Simulation summary

the aqueous cleavage of the Si-O bond of Si(OSi(OH)3)F2-OSi(OH)3 (a cluster model of SiO2) by acid hydrolysis with H3O⁺, 3 further explicit waters, etchant at 1 mol/L, associative path / LC-ωPBE-D3(BJ)/SMD//B3LYP-D4 (remark: this method missed its lab check; probably too high, as the hydronium must stay beside the bond) / Gibbs free energy of the third intermediate (adduct) relative to the separated reactants at 25 °C: 73.1 kJ mol⁻¹ / G(TS4) − G(separated reactants) for Si-O cleavage at 25 °C: 78.1 kJ mol⁻¹ / Gibbs free energy change from the separated reactants to the product complex at 25 °C: 54.4 kJ mol⁻¹